First-principles data

(001) Dy2CuGe6 surface (Amm2, orthorhombic), 2 Ge termination above Cu and, on the other side, 2 Ge termination above Dy by r²SCAN => average surface formation energy 1.33 J m⁻², azimuthally averaged mean surface stress (tensile > 0) 3.3 N/m
(001) Sr3Al2As4 surface (C2/c, monoclinic), a half layer of Sr termination above AlAs by r2SCAN+rVV10 => average surface formation energy 0.77 J m⁻², filled surface-state level above Ev 0.29 eV, azimuthally averaged mean surface stress (tensile > 0) 0.2 N/m
(111) lacunar spinel AlMo4S8 surface (F-43m, cubic), Mo termination above 3 S and, on the other side, Al termination above S by r²SCAN => average surface formation energy 0.89 J m⁻², azimuthally averaged mean surface stress (tensile > 0) 0.0 N/m
(112) Nb5Si3 surface (I4/mcm, tetragonal), Nb termination above 4 Si and, on the other side, Si termination above 2 Nb by r²SCAN => average surface formation energy 2.40 J m⁻², azimuthally averaged mean surface stress (tensile > 0) 2.4 N/m
(010) Nd2Zn5Sn surface (Cmcm, orthorhombic), a half layer of Sn termination above 2 Nd and, on the other side, a half layer of Sn termination above Zn by r²SCAN => average surface formation energy 1.15 J m⁻², azimuthally averaged mean surface stress (tensile > 0) 0.8 N/m
(11-23) MgIr3Si7 surface (R-3c, rhombohedral), Mg termination above Si and, on the other side, Si termination above Si and 2 Si by r²SCAN => average surface formation energy 1.31 J m⁻², azimuthally averaged mean surface stress (tensile > 0) 2.7 N/m
MgCd7Te8 (F-43m), (210) surface, ending in half a plane of Te over 4 Cd and, on the other side, ending in half a plane of Te over MgCd3 by r2SCAN+rVV10 => average surface formation energy 0.58 J m⁻², filled surface-state level above Ev 0.91 eV, azimuthally averaged mean surface stress (tensile > 0) 0.2 N/m
(001) Y2NiAlO6 surface (P21/c, monoclinic), a half layer of O termination above NiAl and, on the other side, a half layer of O termination above Y2O2 by r2SCAN+U => average surface formation energy 1.66 J m⁻², azimuthally averaged mean surface stress (tensile > 0) 1.3 N/m
(100) NdCu4Al8 surface (I4/mmm, tetragonal), Al termination above Al and 4 Cu and, on the other side, NdAl4 termination above Al by r²SCAN => average surface formation energy 1.09 J m⁻², azimuthally averaged mean surface stress (tensile > 0) 2.3 N/m
(110) CdGeAsP surface (I212121, orthorhombic), P termination above CdGe and, on the other side, As termination above CdGe by r²SCAN => average surface formation energy 0.64 J m⁻², azimuthally averaged mean surface stress (tensile > 0) 0.8 N/m
(001) MgPtNbO6 surface (P42nm, tetragonal), MgO2 termination above NbO2 and, on the other side, PtO2 termination above NbO2 by r²SCAN => average surface formation energy 1.73 J m⁻², azimuthally averaged mean surface stress (tensile > 0) -0.2 N/m
TiV3O8 (Cm), (100) surface, ending in O over V and, on the other side, ending in O over V and 2 O by r²SCAN => average surface formation energy 0.90 J m⁻², azimuthally averaged mean surface stress (tensile > 0) -0.2 N/m
(110) GeSi64 surface (P-43m, cubic), GeSi16 termination above 16 Si and, on the other side, 16 Si termination above 16 Si and 16 Si by r²SCAN => average surface formation energy 1.44 J m⁻², azimuthally averaged mean surface stress (tensile > 0) 0.4 N/m
(110) Zr3Ga2 surface (P4/mbm, tetragonal), Zr termination above 2 Zr and, on the other side, Ga termination above Zr2Ga2 by r²SCAN => average surface formation energy 2.05 J m⁻², azimuthally averaged mean surface stress (tensile > 0) 1.4 N/m
(20-21) LaCo3Ga2 surface (P6/mmm, hexagonal), 2 Co termination above Co and, on the other side, 2 Ga termination above 2 Co by r²SCAN => average surface formation energy 1.40 J m⁻², azimuthally averaged mean surface stress (tensile > 0) 2.0 N/m
(001) Sr2MgAu4Al3 surface (P-4m2, tetragonal), Sr termination above Al and, on the other side, Au termination above MgAl by r²SCAN => average surface formation energy 1.04 J m⁻², azimuthally averaged mean surface stress (tensile > 0) -0.1 N/m
Sr2Ni4InSb3 (P-4m2), (001) surface, ending in half a plane of Sr over Sb and, on the other side, ending in half a plane of Sr over Ni by r²SCAN => average surface formation energy 1.11 J m⁻², azimuthally averaged mean surface stress (tensile > 0) -0.1 N/m
(101) SrTiPt2Al surface (I-4m2, tetragonal), Ti termination above Pt and, on the other side, Sr termination above Al by r²SCAN => average surface formation energy 1.39 J m⁻², azimuthally averaged mean surface stress (tensile > 0) 1.4 N/m
HgZnSe2 (Pna21), (110) surface, ending in Hg over Se and, on the other side, ending in HgSe over HgSe by r2SCAN+rVV10 => average surface formation energy 0.36 J m⁻², azimuthally averaged mean surface stress (tensile > 0) 0.2 N/m
(111) MgTiIrAl surface (F-43m, cubic), a half layer of Mg termination above Al and, on the other side, a half layer of Mg termination above Ti by r²SCAN => average surface formation energy 1.92 J m⁻², azimuthally averaged mean surface stress (tensile > 0) 2.9 N/m
Pd5ZnSe (P4/mmm), (101) surface, ending in Pd over Pd and Pd and, on the other side, ending in Pd over Pd and ZnSe by r²SCAN => average surface formation energy 1.27 J m⁻², azimuthally averaged mean surface stress (tensile > 0) 1.0 N/m
Sr2MgZn4Sn3 (P-4m2), (001) surface, ending in Sr over Sn and, on the other side, ending in Zn over MgSn by r²SCAN => average surface formation energy 0.84 J m⁻², azimuthally averaged mean surface stress (tensile > 0) -0.7 N/m
(100) type-II clathrate CsNa2Si17 surface, 2 Na termination above 2 Si and, on the other side, 2 Si termination above 4 Si by r²SCAN => average surface formation energy 0.87 J m⁻², azimuthally averaged mean surface stress (tensile > 0) -0.2 N/m
Zr21S8 (I4/m), (110) surface, ending in S over 3 Zr and, on the other side, ending in Zr over S by r²SCAN => average surface formation energy 1.66 J m⁻², azimuthally averaged mean surface stress (tensile > 0) 1.3 N/m
(001) Sr2Ir2GaGe surface (P4mm, tetragonal), Sr termination above Ga and, on the other side, Sr termination above Ge by r²SCAN => average surface formation energy 0.32 J m⁻², azimuthally averaged mean surface stress (tensile > 0) 0.7 N/m
Y4Si3 (I-43d), (110) surface, ending in half a plane of Si over YSi by r²SCAN => average surface formation energy 1.47 J m⁻², azimuthally averaged mean surface stress (tensile > 0) 0.1 N/m
(0001) NiAuBi2 surface (P-3m1, trigonal), Bi termination above Ni and, on the other side, Au termination above Bi by r²SCAN => average surface formation energy 0.79 J m⁻², azimuthally averaged mean surface stress (tensile > 0) 1.2 N/m
(0001) hexagonal Ni2P surface, Ni3P termination above Ni3P2 and, on the other side, Ni3P2 termination above Ni3P by r²SCAN => average surface formation energy 1.45 J m⁻², azimuthally averaged mean surface stress (tensile > 0) 0.8 N/m
(011) BaSi7N10 surface (Pc, monoclinic), N termination above N and Si2N and, on the other side, N termination above Si by r²SCAN => average surface formation energy 2.29 J m⁻², azimuthally averaged mean surface stress (tensile > 0) -0.2 N/m
(110) Mn3SnN antiperovskite surface, MnSnN termination above 2 Mn and, on the other side, 2 Mn termination above MnSnN by r²SCAN => average surface formation energy 1.27 J m⁻², azimuthally averaged mean surface stress (tensile > 0) 1.3 N/m
BaNb7O9 (P4/mmm), (101) surface, ending in Nb2O2 over NbO and, on the other side, ending in 2 O over Nb2O2 by r²SCAN => average surface formation energy 1.86 J m⁻², azimuthally averaged mean surface stress (tensile > 0) 1.2 N/m
(010) Y4PdAu3 surface (Pmm2, orthorhombic), Y2PdAu termination above Y2Au2 and, on the other side, Y2Au2 termination above Y2PdAu by r²SCAN => average surface formation energy 1.28 J m⁻², azimuthally averaged mean surface stress (tensile > 0) 0.7 N/m